* Bi2VAsO8 (I-4): GGA-PBE computed band gap 2.36 eV
* germanium(II) selenide, nanosheet, +1% in-plane biaxial strain: GGA-PBEsol strain-induced change in total energy 1.323 meV per atom, mean in-plane 2D stress (positive = tensile) 0.657 N/m